{"compound": "NbC", "space_group": "Fm-3m", "system": "Ni migration by the vacancy mechanism, on C's site, paired with a vacancy of C, rich limits set by the pure elements or spontaneous vacancies, ignoring other compounds", "method": "optB86b-vdW on r2SCAN geometries", "remark": "the same calculation in r2SCAN missed its lab check; diffusion in real samples may be far faster", "activation energy for diffusion including vacancy formation in the niobium-rich limit [eV]": 2.63, "activation energy for diffusion including vacancy formation in the carbon-rich limit [eV]": 2.76}
{"compound": "trinickel silicide (Ni3Si)", "space_group": "Pm-3m, No. 221", "system": "vacancy-mediated migration of La, Ni sublattice, paired with V_Ni, rich limits at the elemental references or the onset of spontaneous vacancy formation, other compounds not considered", "method": "PBEsol on r2SCAN geometries", "remark": "the same calculation in r2SCAN missed its lab check; an upper bound; diffusion in real samples may be far faster", "activation energy for diffusion including vacancy formation in the nickel-rich limit [eV]": 1.94, "activation energy for diffusion including vacancy formation in the silicon-rich limit [eV]": 1.24}
{"compound": "Zr", "space_group": "P63/mmc", "system": "Sb migration by the vacancy mechanism, on Zr's site, paired with a vacancy of Zr", "method": "PBEsol on r2SCAN geometries", "remark": "the same calculation in r2SCAN missed its lab check on differences between solutes", "intrinsic diffusion activation energy (equilibrium vacancies) [eV]": 3.04, "Ea for diffusion at constant cv [eV]": 0.87}
{"compound": "nickel disilicide (NiSi2)", "space_group": "Fm-3m, No. 225", "system": "vacancy-mediated migration of Al, Si sublattice, paired with V_Si, rich limits at the elemental references or the onset of spontaneous vacancy formation, other compounds not considered", "method": "optB86b-vdW on r2SCAN geometries", "remark": "the same calculation in r2SCAN missed its lab check; an upper bound; diffusion in real samples may be far faster", "activation energy for diffusion including vacancy formation in the nickel-rich limit [eV]": 1.36, "activation energy for diffusion including vacancy formation in the silicon-rich limit [eV]": 1.85}
{"compound": "zirconium disilicide (ZrSi2)", "space_group": "Cmcm, No. 63", "system": "vacancy-mediated migration of Mo, replacing Zr, paired with a vacancy on the Zr sublattice, axis lengths c < a < b, element-rich limits from the pure elements or spontaneous vacancy formation, ignoring other compounds", "method": "PBEsol on r2SCAN geometries", "remark": "the same calculation in r2SCAN missed its lab check; an upper bound; diffusion in real samples may be far faster", "activation energy for diffusion including vacancy formation in the zirconium-rich limit [eV]": 8.13, "activation energy for diffusion including vacancy formation in the silicon-rich limit [eV]": 5.85}
{"compound": "zirconium(IV) carbide (ZrC)", "space_group": "Fm-3m, No. 225", "system": "vacancy-mediated migration of Sb, C sublattice, paired with V_C, rich limits at the elemental references or the onset of spontaneous vacancy formation, other compounds not considered", "method": "PBEsol on r2SCAN geometries", "remark": "the same calculation in r2SCAN missed its lab check; diffusion in real samples may be far faster", "activation energy for diffusion including vacancy formation in the zirconium-rich limit [eV]": 3.17, "activation energy for diffusion including vacancy formation in the carbon-rich limit [eV]": 4.14}
{"compound": "moly disilicide (MoSi2)", "space_group": "I4/mmm, No. 139", "system": "vacancy-mediated migration of Cr, Mo sublattice, paired with V_Mo, rich limits at the elemental references or the onset of spontaneous vacancy formation, other compounds not considered", "method": "PBEsol on r2SCAN geometries", "remark": "the same calculation in r2SCAN missed its lab check; may not be converged with the cell's size; an upper bound; diffusion in real samples may be far faster", "activation energy for diffusion including vacancy formation in the molybdenum-rich limit [eV]": 10.04, "activation energy for diffusion including vacancy formation in the silicon-rich limit [eV]": 8.24}
{"compound": "pentatitanium trisilicide (Ti5Si3)", "space_group": "P6_3/mcm, No. 193", "system": "vacancy-mediated migration of Fe, Ti sublattice, paired with V_Ti, rich limits at the elemental references or the onset of spontaneous vacancy formation, other compounds not considered", "method": "optB86b-vdW on r2SCAN geometries", "remark": "the same calculation in r2SCAN missed its lab check; a lower path may be missing; diffusion in real samples may be far faster", "activation energy for diffusion including vacancy formation in the titanium-rich limit [eV]": 5.41, "activation energy for diffusion including vacancy formation in the silicon-rich limit [eV]": 4.17}
{"compound": "tantalum heminitride (Ta2N)", "space_group": "P-31m, No. 162", "system": "vacancy-mediated migration of Mg, Ta sublattice, paired with V_Ta, rich limits at the elemental references or the onset of spontaneous vacancy formation, other compounds not considered", "method": "r2SCAN", "remark": "this method missed its lab check; diffusion in real samples may be far faster", "activation energy for diffusion including vacancy formation in the tantalum-rich limit [eV]": 6.36, "activation energy for diffusion including vacancy formation in the nitrogen-rich limit [eV]": 4.81}
{"compound": "rhenium (Re)", "space_group": "P6_3/mmc, No. 194", "system": "vacancy-mediated migration of Be, substitutional on the Re site, paired with V_Re", "method": "optB86b-vdW on r2SCAN geometries", "remark": "the same calculation in r2SCAN missed its lab check on differences between solutes", "intrinsic diffusion activation energy (equilibrium vacancies) [eV]": 4.67, "Ea for diffusion at constant cv [eV]": 1.34}
{"compound": "titanium disilicide (TiSi2)", "space_group": "Cmcm, No. 63", "system": "vacancy-mediated migration of Pt, replacing silicon, paired with a silicon vacancy, axes a < c < b, rich limits from the pure elements or spontaneous vacancy formation, competing compounds not considered", "method": "r2SCAN", "remark": "this method missed its lab check; diffusion in real samples may be far faster", "activation energy for diffusion including vacancy formation in the titanium-rich limit [eV]": 1.59, "activation energy for diffusion including vacancy formation in the silicon-rich limit [eV]": 2.30}
{"compound": "RhAl", "space_group": "Pm-3m", "system": "V migration by the vacancy mechanism, on Al's site, paired with a vacancy of Al, rich limits set by the pure elements or spontaneous vacancies, ignoring other compounds", "method": "r2SCAN", "remark": "this method missed its lab check; diffusion in real samples may be far faster", "activation energy for diffusion including vacancy formation in the rhodium-rich limit [eV]": 2.81, "activation energy for diffusion including vacancy formation in the aluminum-rich limit [eV]": 4.59}